Simulation summary

* regular C-C bond with added 2 H near the interface of SiO2 on the polar faces of 4H-SiC (model 4), 1.1 Å into the 4H-SiC from interface 1, the Si face, (0001), of 4H-SiC against SiO2: HSE06 hybrid DFT (remark: one site in one model; a metastable level; the passivant doesn't stay bonded at the defect; the defect moves or rebonds away from this site; this method missed its lab check) (+4/+3) charge transition level above the VBM of 4H-SiC 0.32 eV